Calculated properties

DFT (PBEsol) run on RuAl (space group Pm-3m, cubic), [1-11]-oriented step edge on the (110) face, unreconstructed, one layer high, from the vicinal (6 5 -1) surface with terraces 13.4 Å wide, for the Ru atom with 8 neighbours within 3.09 Å finished: outward displacement from the bulk site (normal to the vicinal surface) = -0.18 Å, mean change in its bond lengths from the bulk = -2.7 %, centre of its occupied d states (relative to the Fermi level) = -1.84 eV